Computed values

At the r2SCAN + SOC level, electron transport in barium indium oxide BaIn$_{2}$O$_{4}$ in P2$_{1}$/m shows a Seebeck coefficient at 300 K (doping 1e+18 per cm³) of -356 μV/K, a Seebeck coefficient at 300 K (doping 1e+19 per cm³) of -170 μV/K and a Seebeck coefficient at 300 K (doping 1e+20 per cm³) of -49 μV/K.
At the HSE06 + SOC level, holes in ordered CaSe$_{0.5}$S$_{0.5}$ in R$\bar{3}$m shows a Seebeck coefficient at 300 K (doping 1e+18 per cm³) of 438 μV/K, a Seebeck coefficient at 300 K (doping 1e+19 per cm³) of 250 μV/K, a Seebeck coefficient at 300 K (doping 1e+20 per cm³) of 115 μV/K and a Seebeck coefficient at 300 K (doping 1e+21 per cm³) of 38 μV/K.
According to HSE06 + SOC, electron transport in Ba$_{2}$SiSe$_{3}$S in P2$_{1}$/m has a Seebeck coefficient at 300 K (doping 1e+18 per cm³) of -508 μV/K, a Seebeck coefficient at 300 K (doping 1e+19 per cm³) of -313 μV/K, a Seebeck coefficient at 300 K (doping 1e+20 per cm³) of -142 μV/K and a Seebeck coefficient at 300 K (doping 1e+21 per cm³) of -47 μV/K.
According to HSE06 + SOC, electron transport in ordered CdTe$_{0.5}$S$_{0.5}$ in P$\bar{4}$m2 has a Seebeck coefficient at 300 K (doping 1e+18 per cm³) of -236 μV/K, a Seebeck coefficient at 300 K (doping 1e+19 per cm³) of -84 μV/K and a Seebeck coefficient at 300 K (doping 1e+20 per cm³) of -24 μV/K.